DFT results

* tetragonal BiCa2 (#139): r2SCAN+rVV10 bulk modulus 36 GPa
* tetragonal Bi2F10Sr7 (#139): r²SCAN resistivity × mean free path (ρλ) 46.1 10⁻¹⁶ Ω m², ρλ along the best axis 30.7 10⁻¹⁶ Ω m², spin polarization P of the electric current (P < 0 for minority spin) 0.00 %
* tetragonal Ru3ScTi2 (001) (#123): r²SCAN work function φ 2.74 eV
* tetragonal F6Hg2Sb (#139): r2SCAN+rVV10 formation enthalpy -1.84 eV per atom
* Pt2GeP2S (P21): HSE atomic volume 16.1 Å3/atom
* cubic Ag3P6Si3Sn2 (#217): HSE calculated lowest direct bandgap 0.51 eV, calculated band-gap energy (incl. SOC) 0.46 eV
* CsZr2Ti3NbO13 (P21/m), (100) surface: r²SCAN E_surf 0.19 J m⁻²
* rhombohedral Ni7O10Se (#166): r2SCAN+U atomic volume 9.9 Å3/atom
* Sc3GaO6 (R-3), (11-23) surface: r²SCAN E_surf 1.45 J m⁻²
* Ti5Sb3 (P63/mcm): r²SCAN calculated electronic band gap 0.00 eV
* cubic Co2P (331) (#225), spin polarisation off: r²SCAN work function φ 4.59 eV
* orthorhombic GeInP (#31): r2SCAN, of the electrons alone, at long wavelengths linear birefringence 0.043, n 3.490
* beta-MoO4Zn: G₀W₀@r2SCAN (with r2SCAN's spin-orbit coupling added) calculated G0W0+SOC direct–fundamental gap difference 0.00 eV
* Li3CrO4 (P2/c): r2SCAN+U calculated electronic band gap 0.23 eV
* hexagonal CRe8W (#187): r²SCAN TDDFT reflectance at 58.4 nm 48.4 %, TDDFT reflectance at 30.4 nm 0.32 %, TDDFT absorption depth at 58.4 nm 4.2 nm, TDDFT absorption depth at 30.4 nm 30.6 nm
* monoclinic CuNb3O8 (#14): HSE formation enthalpy -2.43 eV per atom
* orthorhombic AlHfNbZr (#38): r²SCAN formation enthalpy -0.25 eV per atom
* orthorhombic ordered CdSb0.5As0.5 (#19): r2SCAN+rVV10 density 6.70 g/cc, ΔE vs. competing phases 16 meV per atom, E_coh 2.23 eV per atom
* trigonal Al2AsGeNa (#156), temperature: 300: Boltzmann equation in r2SCAN+rVV10 directionally averaged lattice thermal conductivity κL at room temperature from the r2SCAN phonon BTE 5.63 W/mK, vdW-corrected r2SCAN phonon thermal conductivity κph in the direction of poorest heat conduction at room temperature 1.48 W/mK, r2SCAN+rVV10 anisotropy ratio (max/min) of the lattice thermal conductivity at room temperature 5.2, mean relative phonon linewidth at room temperature (dispersion-corrected r2SCAN) 1.8 %, wave-like tunneling fraction of the lattice thermal conductivity at room temperature from the Boltzmann transport equation with r2SCAN 1.61 %
* cubic AgPdSc2 (#225): phonons alone in r2SCAN, at 300 K r2SCAN electron mean free path at room temperature 5.1 nm
* orthorhombic Cs3I5TeZr (#65): HSE calculated lowest direct bandgap 1.83 eV, calculated band-gap energy (incl. SOC) 1.63 eV
* tetragonal scheelite BiVO4 (I41/a): r²SCAN density 7.06 g/cc, ΔE vs. competing phases -62 meV per atom, E_coh 5.17 eV per atom; vs measured: BiVO4 (pucherite, Pbcn): density = 6.57 g/cm³
* monoclinic LiN4Ti3 (#12): r²SCAN net magnetic moment μ 0.00 μB per atom
* orthorhombic H3NSrTe (#36): a learned potential, on a structure that the potential relaxed and DFT didn't volume after relaxation with a machine-learning interatomic potential instead of DFT 17.90 Å3/atom, MLFF formation energy E_form of the MLFF-optimised structure without DFT re-optimisation -0.817 eV per atom, energy relative to competing phases from a machine-learning potential, on a geometry optimized with the potential but not with DFT 63 meV per atom